{"compound": "NbRu3", "space_group": "I4/mmm", "method": "WC", "density of states within about 0.2 eV of the Fermi level [states/eV per atom]": 1.074, "mean Fermi velocity [10⁵ m/s]": 4.417}
{"compound": "Cu2Zn3", "space_group": "R-3m", "method": "PET-MAD-S 1.6 (machine-learned potential)", "elastic constant C44 [GPa]": 32.87, "Poisson's ratio (Hill average)": 0.362, "longitudinal speed of sound in a polycrystal [km/s]": 4.285, "transverse speed of sound in a polycrystal [km/s]": 1.990, "elastic Debye temperature [K]": 286.0}
{"compound": "RbLiHfF6", "space_group": "P312", "method": "PET-MAD-S 1.6 (machine-learned potential)", "lowest optical phonon at the zone centre (negative if imaginary) [cm⁻¹]": 64.75}
{"compound": "Zr3Rh2AuAl3", "space_group": "P-62m", "method": "r2SCAN", "volume [Å³/atom]": 17.7}
{"compound": "Ge2Sn4Se5Te", "space_group": "P3m1", "system": "-1.5% biaxial strain in the (11-20) plane", "method": "HSE12", "calculated band gap [eV]": 0.40}
{"compound": "Ba2ScZrO6", "space_group": "Fm-3m", "method": "HSE06", "volume [Å³/atom]": 14.7}
{"compound": "MgTa2S6", "space_group": "C2/m", "method": "HSE06", "calculated smallest direct gap [eV]": 2.361}
{"compound": "BaRu2SiP", "space_group": "I4mm", "method": "PET-OMat-S (machine-learned potential)", "elastic constant C44 [GPa]": 39.45, "Poisson's ratio (Hill average)": 0.233, "longitudinal speed of sound in a polycrystal [km/s]": 4.660, "transverse speed of sound in a polycrystal [km/s]": 2.750, "elastic Debye temperature [K]": 330.7}